At the DFT (r2SCAN) level, Cu5NiGa2S8 (I-4m2) shows a maximum magnetic moment on an individual atom of 1.24 μ_B, a saturation magnetic polarisation Js of 0.00 T, an abs(P(EF)) of 0.00 % and an energy change from FM to the most stable non-FM ordering of -24 meV per magnetic atom.
At the DFT (r2SCAN) level, Ti2Bi2La2O3 (I4/mmm) shows a maximum magnetic moment on an individual atom of 0.55 μ_B, a saturation magnetic polarisation Js of 0.00 T, an abs(P(EF)) of 0.00 % and an energy change from FM to the most stable non-FM ordering of -37 meV per magnetic atom.
According to DFT (r2SCAN), VCoAs (F-43m) has a maximum magnetic moment on an individual atom of 1.28 μ_B, a saturation magnetic polarisation Js of 0.28 T and an abs(P(EF)) of 100 %.
At the DFT (r2SCAN) level, Fe3CrSi4 (P2_1) (remark: the magnetic order is undecided) shows a maximum magnetic moment on an individual atom of 1.51 μ_B, a saturation magnetic polarisation Js of 0.61 T, an abs(P(EF)) of 14 % and an energy change from FM to the most stable non-FM ordering of 1 meV per magnetic atom.
At the DFT (r2SCAN) level, TcMoSc5C7 (Amm2) shows a maximum magnetic moment on an individual atom of 0.16 μ_B, a saturation magnetic polarisation Js of 0.00 T, an abs(P(EF)) of 0.00 % and an energy change from FM to the most stable non-FM ordering of -41 meV per magnetic atom.
According to r2SCAN+U, W3Si2O12 (Pbcn) has a maximum magnetic moment on an individual atom of 0.40 μ_B, a saturation magnetic polarisation Js of 0.00 T and an energy change from FM to the most stable non-FM ordering of -8 meV per magnetic atom.
According to DFT (r2SCAN), AuPaGe (Pnma) has a maximum magnetic moment on an individual atom of 0.98 μ_B, a saturation magnetic polarisation Js of 0.00 T, an abs(P(EF)) of 0.00 % and an energy change from FM to the most stable non-FM ordering of -32.2 meV per magnetic atom.
According to DFT (r2SCAN), NbTiGdCaO7 (Imma) has a maximum magnetic moment on an individual atom of 6.83 μ_B, a saturation magnetic polarisation Js of 0.00 T and an energy change from FM to the most stable non-FM ordering of -1 meV per magnetic atom.